diffusion of the pair of substitutional Ti and a vacancy on Al sites along the Σ11 (113)[1-10] symmetric tilt grain boundary in L12 Al3Sc by PBEsol (remark: not checked against measurements; not relaxed in its magnetic state) => segregation energy relative to the same defect in bulk Al3Sc (negative = favourable) -0.28 eV
diffusion of the interstitial C along the coincidence interface of Al3Sc(111) with N-terminated wurtzite AlN(000-1), periodic interface cell with 4:13 surface cells, 13.9° between the lattices, AlN strain 3.2% × 3.2% by RPBE (remark: the same calculation in r2SCAN missed its lab check; an idealized interface) => segregation energy relative to the same defect in bulk Al3Sc (negative = favourable) -1.09 eV